formula	space group	case	theory	ΔH$_{sol}$(F on C site) [eV]	C-site substitutional solution enthalpy of F at solute saturation [eV]	volume change per F atom substituting for C [Å^3]
Ti5Al2C3	R-3m	dilute F solute	DFT (r2SCAN)	-3.80	1.10	-0.6
Ta$_3$C	R-3m, no. 166	isolated F solute atom	DFT (r2SCAN)	-1.28	2.90	2.9
Ta$_2$HfC$_2$	Immm, no. 71	isolated F solute atom	DFT (r2SCAN)	-1.04	3.90	0.5